First-principles data

We ran hybrid DFT (HSE06) on an yttrium–nitrogen defect pair (Y(Zr)–N(O)) in m-ZrO2 (charge +1, spin 1/2, on the O site with 3 Zr at a mean 2.09 Å, about C1 symmetry, nucleus: Zr with 7 O at 2.07 to 2.32 Å, 3.19 Å from the atom with the most spin) and found that its e²qQ/h (⁹¹Zr) is -47.3 MHz, its asymmetry parameter of the electric-field-gradient (EFG) tensor is 0.17, its site spin magnetisation (Voronoi-cell integration) is 0.007 electrons, its spin-up minus spin-down s occupation in the atom's PAW sphere is 0.002 electrons, its p-projected spin magnetization within the atom's PAW sphere is 0.001 electrons and its d contribution to the site's PAW-sphere spin magnetisation is 0.004 electrons. We ran r2SCAN on HSE06 geometries on N on O's site next to W on Hf's site in HfZrO4 (Pc) (polar orthorhombic phase, Hf and Zr in alternate (001) planes, charge -1, spin 1, on the O site with 2 Hf and 2 Zr at a mean 2.19 Å, about C1 symmetry, nucleus: Zr with 7 O at 2.04 to 2.25 Å, 3.44 Å from the atom with the most spin) (remark: not checked against measurements) and found that its e²qQ/h (⁹¹Zr) is 18.4 MHz. When an yttrium–phosphorus defect pair (Y(Zr)–P(Si)) in ZrSiO4 (I4_1/amd) (charge +1, spin 1/2, about Cs symmetry, nucleus: Zr with 8 O at 2.06 to 2.28 Å, 2.28 Å from the atom with the most spin) is calculated with PBEsol on HSE06 geometries, the e²qQ/h (⁹¹Zr) is -18.7 MHz and the site spin magnetisation (Voronoi-cell integration) is -0.006 electrons.